Calculated properties

Within r2SCAN+rVV10, the etch step (*Si)Si(OH)3 + HF(g) → *SiH + SiF(OH)3(g) (HF breaking the last Si-Si back bond; once the site has reacted with 2 H2O) on Si(100) 2×1 with both atoms of every dimer bearing one H (1.18 nm² cell) is found to have a zero-point energy correction to the activation barrier, relative to the adsorbed state of -0.14 eV, a ZPE(TS) − ZPE(separated reactants) of -0.04 eV, a zero-point correction to the adsorption energy before reaction of 0.1 eV and a ZPE(separated products) − ZPE(separated reactants) of 0.00 eV.